We ran revTPSS on the (11-20) surface of ZrBeSi (P63/mmc) (9.3 Å film) and found that its calculated band gap is 0.0 eV.
We ran GGA-PBE on the (100) surface of orthorhombic ordered TiSi₀.₅Sn₀.₅ (Pmn2₁) (film thickness 3.8 Å) and found that its density of states within about 0.2 eV of the Fermi level is 0.971 states/eV per atom.